Calculated properties

At the the Bethe-Salpeter equation (on r²SCAN's bands, from G0W0's gap) level, KSb(PO₄)₂ (space group R-3) (gap: G0W0) shows a calculated energy of the lowest optically active exciton (with Eg from G0W0) of 5.75 eV.
At the r²SCAN+rVV10 level, Rb2Ge2Se5 (space group Cmcm) shows a volume per atom of 34.4 Å^3/atom.
At the r²SCAN+rVV10 level, Tl₂S (space group P6₃/mmc) shows a ρ_calc of 8.01 g/cm³, an energy above the lowest-energy combination of other phases of 25 meV atom⁻¹, a cohesive energy Ec of 2.99 eV per atom and a total DOS at the Fermi energy of 0.02 per eV per atom. Experimentally, Tl2S (R-3) has a density of 8.39 g/cm³ (298 K) and a cohesive energy of 2.52 eV per atom (heats of formation).
At the G0W0 from r²SCAN (with r²SCAN's spin-orbit coupling added) level, 2H-LiNbS₂ (space group P6₃/mmc) shows a calculated minimum direct band gap (G0W0+SOC) of 1.94 eV and a calculated minimum direct gap minus fundamental gap from G0W0 with spin-orbit coupling of 0.79 eV.
At the DFT (PBEsol) level, Yb₂CdPb (space group P4/mmm) shows a line resistivity at 8 nm linewidth and 300 K (square cross-section) of 20.3 μΩ cm.
At the r²SCAN+rVV10 level, NiGa₂Se₄ (space group I4/m) shows a heat of formation of -0.51 eV per atom.
According to r²SCAN+rVV10, Ca₂Sn₃Te₅ (space group R-3m) has a ρ_calc of 5.56 g/cm³, an energy above the lowest-energy combination of other phases of 25 meV atom⁻¹ and a cohesive energy Ec of 3.65 eV per atom.
According to r²SCAN, from the optical spectrum, Li₁₂SrHg (space group Fm-3c) has an ωp,intra of 4.62 eV.
At the rev-vdW-DF2 level, InSiTe3 (space group C2/m) shows a ρ_calc of 5.51 g/cm³.
At the r2SCAN meta-GGA level, LiCuAl (space group Pnma) (wavelength: 633, thickness: 10) shows a volume-normalized absorption cross-section of a small spherical particle in water, averaged over λ = 700–1350 nm of 4.2 μm² per μm³ and an average interband ε2 from 800 to 2500 nm of 32.3.
According to r2SCAN meta-GGA, SrIr₂GeAs (space group I4mm) has a volume per atom of 20.0 Å^3/atom.
At the r2SCAN meta-GGA level, CaMgGe₂O₆ (space group R3) shows a heat of formation of -2.38 eV per atom.
At the r²SCAN with independent particles and r²SCAN's gap, where absorption reaches 1 per μm level, LiIn₂P₂ (space group R-3m) (gap: own, wavelength: 589, thickness: 500) shows a photon energy at which the absorption coefficient reaches 1 μm⁻¹ of 1.20 eV.
At the r²SCAN, from the optical spectrum level, PdSn₂ (space group Fm-3m) shows an ωp,intra of 6.67 eV.
At the DD-RSH-CAM with spin-orbit coupling level, GaSe (space group C2/m) shows a calculated Eg of 1.78 eV. Experimentally, GaSe (phase not stated) has a band gap of 2.09 eV (298 K).
According to r²SCAN, for the best-conducting or the mean polarisation, BaPd₂InSn (space group P4/nmm) has a first plasmon energy Ep (best-conducting or mean polarisation) of 10.87 eV.
At the r²SCAN+rVV10 level, Cs₂BH₄ (space group P3m1) shows a volume per atom of 29.5 Å^3/atom.
At the Boltzmann equation in r²SCAN level, Sr₂LaSbO₆ (space group P2₁/c) shows an average κL at 300 K (BTE, r2SCAN) of 2.26 W/(m·K).
At the r2SCAN meta-GGA level, Ac₃Ir (space group Pnma) shows a volume per atom of 36.3 Å^3/atom.
According to PBE, for the best-conducting or the mean polarisation, B2 CaCd (space group Pm-3m) (wavelength: 250, thickness: 10) has a first plasmon energy Ep (best-conducting or mean polarisation) of 8.16 eV.
At the r²SCAN+rVV10, for the best-conducting or the mean polarisation level, BeAs (space group P4/nmm) shows a first plasmon energy Ep (best-conducting or mean polarisation) of 3.38 eV.
According to r2SCAN meta-GGA, TbTl₉ (space group P4/mmm) (remark: 4f levels left out) has a calculated Eg of 0.00 eV.
According to DD-RSH-CAM with spin-orbit coupling, Fr₂NaAsI₆ (space group Fm-3m) has a calculated Eg of 2.89 eV.
At the HSE06 hybrid DFT level, Ba₂CaTeO₆ (space group Fm-3m) shows a calculated Eg of 5.22 eV.